compound & space group & method & remark & magnetic moment per atom [μB/atom] \\
\hline
Nb₂TaSe₅ & #9 & r2SCAN+rVV10 & - & 0.00 \\
FeBSe₃ & #25 & r2SCAN+rVV10 & - & 0.00 \\
IrSF & #12 & r2SCAN+rVV10 & - & 0.00 \\
Mn₁₂Ho & #119 & DFT-r2SCAN & 4f moments left out; the magnetic order is undecided & 0.00 \\
triclinic WO3 & P-1 & DFT-r2SCAN & - & 0.00 \\
NiAgPS₄ & #14 & r2SCAN+rVV10 & - & 0.00 \\
NiYBaO₄ & #19 & r2SCAN+U & - & 0.00 \\
HBO₂ & #29 & DFT-r2SCAN & - & 0.00 \\